Computed values

1. amorphous Si3N4 surface with 4.3 NH2 nm⁻² and 4.3 NH nm⁻², reaction [C4H11N]* + HfCl4 → [C4H11N]·HfCl4* at a full inhibitor layer of butylamine (bound by BuNH2 → C4H11N*; 1.7 per nm²), 1.16 nm² surface unit cell, gas-phase pressure of 10 Pa: transition-state theory on ωB97M-V//r2SCAN+rVV10 (remark: not checked against measurements; an unconfirmed saddle; its edge-sharing tetrahedra may be unusually reactive; one patch of a glass that a learned potential made; the reference layer relaxed to a lower form; the slab has a lower form; with estimated vibrations) log10 of the first-order rate constant for reaction of the adsorbed species, in s⁻¹, at 250 °C -3.1
2. perovskite SrTiO3 with 1 W for Ti and 1 Sr vacancy in 4 formula units, lowest arrangement found, stress-free, space group P1, pseudocubic axes a ≤ b ≤ c: GGA-PBEsol (remark: not checked against measurements; the cell is polar, so this may be a frozen ferroelectric's response; omits the quantum motion that keeps real SrTiO3 non-polar; includes local shifts around the defects) ionic polarization calculated from formal charges 18.4 μC cm⁻²
3. the reaction SiF* + H* → HF* + Si* on Si-terminated hexagonal MoSi2(10-11): RPBE//rev-vdW-DF2 (remark: not checked against measurements) reaction energy with each species adsorbed separately 1.34 eV
4. reaction B2(OH)4(g) + e⁻ → HOBB(OH)2⁺(g) + OH⁻(g) + e⁻, parent molecule: tetrahydroxydiboron: CCSD(T)//ωB97X-D3(BJ) (remark: not checked against measurements; a structure keeps a stray imaginary mode) thermochemical threshold E_th(0 K) 10.70 eV
5. amorphous In2O3, O atom (bonded to 4 In; 3.63 Å from the defect) at an O vacancy holding two H (charge +2; as one H on metal and a hydroxyl; the missing O was bonded to 4 In; nearest metals In at 2.1 Å, In at 2.5 Å, In at 2.8 Å, In at 2.9 Å and In at 3.5 Å): r²SCAN (remark: not checked against measurements; a learned potential made the glass; without the cell's charged background, about 0.2 eV higher per unit of positive charge; with the core hole its sign may differ) O 1s BE shift (initial state only) vs. mean O BE of the defect-free film 0.08 eV, O 1s BE shift (initial state only, same atom, defective minus pristine) 0.07 eV
6. Si(100)-(2×1) with one OH and one H coadsorbed on each dimer in a non-alternating arrangement along the row, surface Si atom (bonded to H and 2 Si, and to F of the adsorbate; 1.5 Å below the adsorbate-free surface's top heavy atom) beside reacted SF6 (split into F4S (with no bond to the surface) and 2 × F (on Si)), adsorption density 0.85 nm⁻²: r2SCAN+rVV10 (remark: other products may be lower) bonded Si–H distance 1.49 Å, silicon–silicon bond length 2.35 Å, surface–adsorbate Si–F bond length 1.61 Å
7. amorphous In-Ga-Zn oxide (In:Ga:Zn = 10:1:1), 11 non-hydroxyl O atoms (those within 4 Å of the defect) at interstitial H (charge -1; as a hydroxyl; nearest metals Ga at 2.4 Å, In at 2.8 Å, In at 3.0 Å, In at 3.1 Å and In at 3.1 Å): r²SCAN (remark: not checked against measurements; a learned potential made the glass; metals trap two of the electrons, and in HSE06 such forms are almost never as stable as charge +1; includes a lasting rearrangement of the glass; without the cell's charged background, about 0.2 eV higher per unit of positive charge) average initial-state O 1s BE shift vs. the same atoms in the defect-free cell -0.06 eV
8. gas-phase reaction CH2CHC(O)CHCHCCH → CH2CHCO + CHCHCCH: a collision-limit estimate on CCSD(T)//PBE0-D3(BJ) with Lindemann falloff (remark: not checked against measurements) log10(k_max / s⁻¹) at 300 °C in 100 Pa N2, with k_max an upper bound on the rate constant -16.7
9. quartz (silica) (P3221, trigonal), yttrium dopant on a silicon site, charge +1, spin 1, about C1 symmetry, nucleus: O with 2 Si at 1.61 Å, 2.6 Å from the atom with the most spin: r2SCAN on HSE06 geometries (remark: a lower, rearranged state exists; in a test radical the isotropic part was over 25% off the all-electron value) ¹⁷O A_iso -8.27 MHz, anisotropic ¹⁷O hyperfine coupling constant b (A∥ = a + 2b) -2.52 MHz
10. a-HfO2 slab with 6.7 surface OH per nm², full inhibitor layer of butyltrihydroxysilane (bound by Si(nBu)(OH)3 + OH* → SiC4H11O3* + H2O), A = 1.19 nm², θ = 4.2 molecules nm⁻²: r2SCAN+rVV10 (remark: this method missed its lab check on layers' densities and losses; one patch of a glass that a learned potential made; sensitive to the site; some protons have moved) mean energy of reaction per molecule -1.06 eV, reaction energy for refilling the vacancy left by the most weakly bound molecule -0.55 eV
11. low-density a-InGaZnO4 model with ρ = 5.53 g·cm⁻³, O atom (bonded to 1 In, 1 Ga and 1 Zn at 1.86 to 2.11 Å), pristine, quenched model 7: r²SCAN (remark: such values missed their lab check; a learned potential made the glass) C_Q (e²qQ/h) of ¹⁷O 4.39 MHz, electric-field-gradient (EFG) asymmetry η 0.67
12. gaseous SnCl3(NCO), name: trichloro(isocyanato)tin: ωB97M-V//ωB97X-D3(BJ) N 2p character of the vertically ionized orbital 56 %, O 2p character of the vertically ionized orbital 33 %, Cl 3p character of the vertically ionized orbital 7 %, hole-orbital RMS radius (vertical ionisation) 1.7 Å
13. second transition state in the aqueous cleavage of the Si-C bond of SiF3-CH2SiH3 (a cluster model of SiC or SiCO) by acid hydrolysis with H3O⁺, 3 further explicit waters, etchant at 1 mol/L, associative path; at this point: Si-O forms, Si-C breaks and 3 H transfers: ωB97M-V/SMD//B3LYP-D4 Si-C Wiberg bond order (bond to the leaving group) 0.49, IAO net charge q(Si) of the central atom 1.97 e, IAO atomic charge on the departing C atom -1.07 e
14. defect of charge +2 consisting of holes self-trapped as a peroxide in an amorphous oxide of indium, gallium and zinc in the atomic ratio 1:1:4, localized within a few Å of an O site at the valence band maximum, originally coordinated by two Zn (1.86, 1.89 Å) and one In (1.97 Å): HSE (remark: a learned potential made the glass; not checked against measurements, and a related check on crystals missed; one site in one model) (2+/0) CTL below the CBM 2.03 eV, (2+/0) CTL above the VBM 0.35 eV
15. reaction MoO2(acac)2* + H* → MoO2(acac)* + Hacac* on Mo(110), Hacac: acetylacetone (enol), acac: acetylacetonate: harmonic transition-state theory on optB88-vdW//rev-vdW-DF2 (remark: the same calculation in rev-vdW-DF2 missed its lab check on barriers; the saddle is only one stage's, and another may be higher; DFT didn't follow the whole path) log10(k_f/s⁻¹) at 200 °C, per site at unit coverages -5.7, log10(k_f/s⁻¹) at 300 °C, per site at unit coverages -2.4, log10(k_f/s⁻¹) at 400 °C, per site at unit coverages -0.1, log10 of the backward rate constant in site⁻¹ s⁻¹ at 300 °C and unit coverages 0.3
16. bare Ru(0001), Cl atom (bonded to 3 Ru of the surface) of reacted ClF3 (split into Cl (on Ru) and 3 × F (on Ru)), coverage 0.99 per nm²: r2SCAN ΔSCF on r2SCAN+rVV10 geometries (remark: its lab check passed, but had no case like this; other products may be lower) E_B(Cl 2p3/2) (E_F = 0, calibrated to one experimental line) 198.86 eV